hybrid DFT (HSE06) gives substitutional Ta on the Hf site next to substitutional Zr on the Hf site in HfO$_2$ (hafnium oxide) (Pca2$_1$) (charge -1, spin 1, about C1 symmetry, nucleus: Hf with 7 O at 2.05 to 2.23 Å, 3.42 Å from the atom with the most spin) (remark: hardly checked against measurements for such a metal; the electron may be partly the host's own; the isotropic part lacks core polarization) a principal ¹⁷⁷Hf hyperfine value (smallest in size) of 8.65 MHz, a principal ¹⁷⁷Hf hyperfine value (middle in size) of 9.03 MHz and a principal ¹⁷⁷Hf hyperfine value (largest in size) of 9.48 MHz.

hybrid DFT (HSE06) gives F on O's site next to a vacancy of Hf in HfSiO4 (I41/amd) (charge 0, spin 1/2, about C1 symmetry, nucleus: Hf with 8 O at 2.11 to 2.27 Å, 4.59 Å from the atom with the most spin) (remark: this charge is never the stable one; the isotropic part lacks core polarization) a principal ¹⁷⁷Hf hyperfine value (smallest in size) of -1.28 MHz, a principal ¹⁷⁷Hf hyperfine value (middle in size) of -1.34 MHz and a principal ¹⁷⁷Hf hyperfine value (largest in size) of -1.47 MHz.